Calculated properties

crystal & space group & system & theory & remark & result \\
\hline
AuGaTe2 & R3m & - & DFT-PBEsol & - & density of states within about 0.2 eV of the Fermi level 0.269 states/eV per atom \\
ordered NbAs0.5P0.5 & Cm & - & PET-OMat-S (machine-learned potential) & - & volume 17.0 Å³ per atom \\
ordered Sn0.25Si0.75 (11-20) surface & P3m1 & hydrogen-terminated film, 6.0 Å thick & HSEsol & - & ionization energy 5.54 eV \\
PtPdGe2 (010) surface & P21/m & slab thickness = 7.3 Å & DFT-PBEsol & - & density of states within about 0.2 eV of the Fermi level 0.391 states/eV per atom \\
InGaP2 & R-3m & (11-20) surface, 7.5 Å film & DFT-PBEsol & - & work function 4.86 eV \\
WMoS3Te & P3m1 & Ga substituting for W (next to 3 S and 3 Te), 1 in 6 & optB88-vdW & doubtful: it includes the strain energy of another functional's geometry & substitution energy 2.69 eV \\
IrSi & - & (100) film, about 8 Å thick & DFT-r2SCAN & - & density of states within about 0.2 eV of the Fermi level 0.552 states/eV per atom \\
BiSb3Se2Te4 & Cm & neutral Sb-site vacancy (site 1 of 3), 30 atoms/cell & r²SCANh & doubtful: the step to a band edge, which was taken from another method's bands, may not hold here & calculated widest gap near the Fermi level 0.522 eV; calculated gap between filled and empty levels 0.069 eV \\
ordered MoS0.5Se1.5 & P3m1 & neutral antisite Se on the S sublattice, 24 atoms/cell & PBE+D3(BJ) & - & calculated widest gap near the Fermi level 0.674 eV; calculated gap between filled and empty levels 0.674 eV \\
face-centered cubic gold & - & - & DFT (LDA) & - & density of states within about 0.2 eV of the Fermi level 0.286 states/eV per atom; mean Fermi velocity 13.29 10⁵ m/s \\
MnFeGe2 (100) surface & P21 & slab thickness = 13.9 Å & DFT-PBEsol & - & work function 4.32 eV \\
SnSi5 (11-20) surface & P3m1 & hydrogen-terminated film, 6.0 Å thick & DFT-PBE & - & distance between the film's outermost nuclei other than H 4.302 Å; shortest distance between two atoms other than H 2.355 Å \\
InGaAlSbAs2 & Pm & - & DFT-PBE & doubtful: it includes the strain energy of another functional's geometry & formation energy -0.24 eV per atom \\
B1 scandium(III) nitride & - & neutral interstitial F atom, 32-atom supercell, Sc-rich conditions & DFT-PBEsol & doubtful: it includes the strain energy of another functional's geometry & formation energy 0.63 eV \\
VAl & P-6m2 & neutral antisite Al on the vanadium sublattice, 36 atoms/cell & SCAN & - & density of states within about 0.4 eV of the Fermi level 0.700 states/eV per atom \\
GaAl2P2As & Imm2 & neutral O interstitial, 30-atom cell, from the pure elements & SCAN & doubtful: it includes the strain energy of another functional's geometry & formation energy -2.24 eV \\